According to vdW-DF-cx, CaLaTeSe in P4mm (4 + 4 superlattice) (remark: doubtful: it includes the strain energy of another functional's geometry) has an enthalpy of formation of -1.8 eV atom⁻¹.